Calculated properties

With r2SCANh, we obtain for Li<sub>2</sub>CoO<sub>3</sub> (C2/m, No. 12) a calculated smallest direct gap of 2.00 eV, a ρ of 4.26 g/cc and a signed distance to the hull of all other phases (positive above) of -13 meV/atom.
With HSE06, we obtain for EuIn<sub>17</sub>SbSe<sub>8</sub>S<sub>9</sub> (P3m1, No. 156) a calculated E<sub>gap</sub> of 1.07 eV.
With r²SCAN, we obtain for Li3Ta8Ir8Ga3Sn5 (R3m) a ρ of 13.48 g/cc, a signed distance to the hull of all other phases (positive above) of 16 meV/atom and a cohesive energy of 6.18 eV per atom.
Calculations on half-Heusler ScNiSb with HSE06 yield a calculated smallest direct gap of 1.57 eV.
With r²SCAN, we obtain for AlGe<sub>7</sub> (P-43m, No. 215) a compression modulus of 67 GPa.
Calculations on FeBeAl (C2, No. 5) with r²SCAN yield an atomic volume of 11.2 Å³ per atom.
With r²SCAN, we obtain for Cs<sub>2</sub>Na<sub>2</sub>SnSi<sub>11</sub>As<sub>10</sub>P<sub>2</sub> (P1, No. 1) a ρ of 3.29 g/cc, a signed distance to the hull of all other phases (positive above) of 50 meV/atom and a cohesive energy of 3.61 eV per atom.
With r2SCANh, we obtain for Ag<sub>32</sub>O<sub>16</sub>N<sub>16</sub>SeS<sub>7</sub> (P1, No. 1) a magnetic moment of 0.00 μB/atom.
With RPBE, we obtain for the (211) surface of La3Pd12ThS16 (Fm-3) a ΔE_O (RPBE) of 0.52 eV, an E<sub>ads</sub> of CO (RPBE) of -0.80 eV and a RPBE adsorption energy of O relative to that of CO of 1.33 eV.
With HSE06, we obtain for AgGePH<sub>3</sub>I<sub>2</sub>Br (Cc, No. 9) a magnetic moment of 0.00 μB/atom.
With r²SCAN, we obtain for a Rb<sub>2</sub>ZnSiH<sub>6</sub>(01-18) slab (R-3m, No. 166) a surface formation energy of 0.11 J/m^2.
With r²SCAN, we obtain for PrPaO<sub>4</sub> (C2/m, No. 12) an atomic volume of 13.9 Å³ per atom.
Calculations on Sr<sub>4</sub>HfTi<sub>2</sub>O<sub>10</sub> (P2<sub>1</sub>, No. 4) with HSE06 yield a magnetic moment of 0.00 μB/atom.
Calculations on LiYGeSe4 (Pnma) with r2SCAN+rVV10 yield a magnetic moment of 0.00 μB/atom.
Calculations on Gd<sub>2</sub>O<sub>2</sub>(CO<sub>3</sub>) (Pnma, No. 62) with HSE06 yield a calculated smallest direct gap of 5.93 eV.
With r²SCAN, we obtain for Ba2Si3O8 (P21/c) a formation energy of -3.19 eV per atom. Measurements on it find a formation enthalpy of -1000.2 kcal/mol, or -3.3364 eV/atom (298 K).
With HSE06, we obtain for BaCuInS<sub>3</sub> (Cmcm, No. 63) a calculated smallest direct gap of 1.44 eV and a calculated band gap with SOC of 1.44 eV.
Calculations on InZrN<sub>2</sub> (R-3m, No. 166) with r²SCAN yield a formation energy of -0.72 eV per atom.
Calculations on PrAlO<sub>3</sub> (I4/mcm, No. 140) with r²SCAN yield a ρ of 6.68 g/cc and a signed distance to the hull of all other phases (positive above) of -96 meV/atom.
With r²SCAN, we obtain for MoZn<sub>4</sub>In<sub>8</sub>Sn<sub>3</sub>P<sub>15</sub>O (Pm, No. 6) a formation energy of -0.31 eV per atom.
Calculations on Sb incorporated on the Te sublattice in Mg<sub>2</sub>Zn<sub>2</sub>Te<sub>3</sub>Se (P-4m2, No. 115) with the study of a defect (r2SCAN, against HSE06's band edges, with one trapped carrier's self-interaction removed) yield a defect formation energy E<sub>f</sub> (E<sub>F</sub> at midgap, most favorable chemical potentials) of 0.48 eV.
With r²SCAN, we obtain for Pd<sub>4</sub>AuIn (C2/m, No. 12) a shear modulus of 45 GPa and a Young's modulus of 124 GPa.
With r²SCAN, we obtain for CO<sub>2</sub> (I-42d, No. 122) an electronic contribution to the dielectric constant from r2SCAN of 3.10.
With r2SCAN+rVV10, we obtain for Ag<sub>2</sub>In<sub>2</sub>Te<sub>3</sub>Se (P-4, No. 81) (no spin) a formation energy of -0.36 eV per atom.
Calculations on Ag2BeGa2O5 (R3m) with r²SCAN yield a magnetic moment of 0.00 μB/atom.
With GGA-PBEsol, we obtain for LiCu<sub>4</sub>O<sub>5</sub> (I4/m, No. 87) a ρ of 6.43 g/cc and a DOS at E<sub>F</sub> of 0.66 per eV per atom.
With r²SCAN, we obtain for Re<sub>4</sub>IrN (P-6m2, No. 187) a compression modulus of 403 GPa.
With r2SCAN+U+rVV10, we obtain for CuSiO<sub>3</sub> (P-1, No. 2) a shear modulus of 43 GPa and a Young's modulus of 111 GPa.
With r²SCAN, we obtain for Na<sub>2</sub>Ta<sub>5</sub>N<sub>8</sub> (P2/c, No. 13) a magnetic moment of 0.00 μB/atom.
With r2SCANh, we obtain for Ag12Ir11AsS24 (P-3m1) a calculated E<sub>gap</sub> of 0.80 eV.
Calculations on an Ac<sub>3</sub>Bi<sub>2</sub>(01-15) slab (R-3m, No. 166) with optB86b-vdW yield a surface formation energy of 0.57 J/m^2.
With r²SCAN, we obtain for BeAl<sub>35</sub>C<sub>26</sub>As (Cm, No. 8) an atomic volume of 11.6 Å³ per atom.